Computed values

TaFeSr2O6 (P4/mmm), +1.6% strain applied along the [100] axis by r²SCAN => total magnetic moment per atom 0.47 Bohr magnetons per atom